Q: What does PBEsol on HSE06 geometries give for the fluorine-phosphorus pair (F_{N}–P_{N}) in wurtzite GaN (charge +1, spin 1/2, about C1 symmetry, nucleus: Ga with 3 N at 1.91 to 1.94 Å, 2.96 Å from the atom with the most spin) (remark: this charge is never the stable one)?
A: The ⁶⁹Ga quadrupole coupling constant is 60.1 MHz and the Voronoi spin population of the atom is 0.142 electrons.

Q: What does r2SCAN on HSE06 geometries give for the beryllium-fluorine pair (Be_{Ga}–F_{O}) in monoclinic Ga2O3 (charge +1, spin 1/2, on the Ga site with 4 O at a mean 1.84 Å and the O site with 3 Ga at a mean 1.91 Å, about C1 symmetry, nucleus: Ga with 4 O at 1.81 to 1.93 Å, 1.93 Å from the atom with the most spin)?
A: The ⁶⁹Ga quadrupole coupling constant is 27.7 MHz and the Voronoi spin population of the atom is -0.007 electrons.